Computed values

LaSc2 (space group C2/m) by r²SCAN -> Vzz(La) -7.72 ×10²¹ V/m², η of the EFG at La 0.53, unsigned quadrupole coupling constant (QCC) of La 38.4 MHz, position of the highest-frequency peak in the lanthanum NQR spectrum 8.00 MHz
monoclinic CaYAuTe3 (space group C2/m) by r2SCAN+rVV10 -> PDOS(EF) of calcium 3d orbitals per eV per atom of Ca 0.006, PDOS(EF) of yttrium 4d orbitals per eV per atom of Y 0.011, PDOS(EF) of gold 5d orbitals per eV per atom of Au 0.008, PDOS(EF) of tellurium 5s orbitals per eV per atom of Te 0.00, PDOS(EF) of tellurium 5p orbitals per eV per atom of Te 0.016
hexagonal ScRh3B2 (space group P6/mmm) by r²SCAN -> density of states at the Fermi energy 0.33 per eV per atom
rhombohedral PtAgBi6 (space group R-3) by r2SCAN+rVV10 -> average QTAIM atomic volume of Pt 24.4 Å^3, average QTAIM atomic volume of Ag 22.8 Å^3, average QTAIM atomic volume of Bi 29.9 Å^3
monoclinic Cs2AgU2S6 (space group C2/m) by r2SCAN+rVV10 -> volume 30.4 Å3/atom
monoclinic NaCa2YBr8 (space group P2/m) by r2SCAN + SOC -> Eg (r2SCAN+SOC) 4.35 eV
monoclinic Rb3La2NdTe6 (space group C2/m) by r2SCAN+rVV10 -> me* 0.56 m0
orthorhombic La2Si4CN6 (space group Pnma) by r²SCAN -> ΔE(VB1–VB2) 0.02 eV